Computed values

MACE-MPA-0+D3(BJ) (machine-learned potential) predicts that Te2O2SeS (Pm) has an excess enthalpy over a mechanical mixture of P21/m TeOSe and P21/m TeOS of -4.568 meV per atom.
HSE06+D3 gives Te4O4Se3S (Cm, #8) an excess enthalpy over a mechanical mixture of P21/m TeOSe and P21/m TeOS of 0.703 meV per atom.
SCAN0 gives Te4O4SeS3 (Cm, #8) (remark: doubtful: it includes the strain energy of another functional's geometry) an excess enthalpy over a mechanical mixture of P21/m TeOSe and P21/m TeOS of -2.273 meV per atom.